First-principles data

When a single oxygen vacancy with an added NH unit near the amorphous SiO$_{2}$/amorphous InGaZnO$_{4}$ heterointerface (in the amorphous InGaZnO$_{4}$, 1.3 Å away from interface 1) is calculated with DFT-r2SCAN (remark: one site in one model; not checked against measurements), the binding energy (positive if bound) relative to a free NH radical (charge 0 before and after) is 4.94 eV.